crystal	case	functional	remark	Arrhenius activation energy of molecular desorption at 250 °C [eV]	base-10 logarithm of the rate constant for desorption of the intact molecule in s⁻¹ at 150 °C	base-10 logarithm of the rate constant for desorption of the intact molecule in s⁻¹ at 250 °C	base-10 logarithm of the rate constant for desorption of the intact molecule in s⁻¹ at 350 °C
amorphous SiO2 with 4.1 OH per nm²	tetrakis(dimethylamido)hafnium adsorbed on a full inhibitor layer of pivalic acid (bound by tBuCOOH + OH* → C5H9O2* + H2O; 2.8 per nm²), less one molecule per cell,, 1.45 nm² cell	transition-state theory on ωB97M-V//r2SCAN+rVV10	not checked against measurements; one patch of a glass that a learned potential made; the slab has a lower form; with estimated vibrations	0.97	7.6	9.8	11.3